DFT results

Task: estimate the HSE06 hybrid DFT result for a-La2O3/a-HfO2 interface with a nearby oxygen vacancy (at a depth of 5.2 Å in amorphous HfO2 from interface 2, 3-fold coordinated by Hf) (remark: one site in one model; shallow levels aren't counted; includes a wider rearrangement of the stack; a lower structure may be missing).
Answer: stable charge with the Fermi level at the VBM of amorphous La2O3 2 e and stable charge with the Fermi level at the CBM of amorphous La2O3 -2 e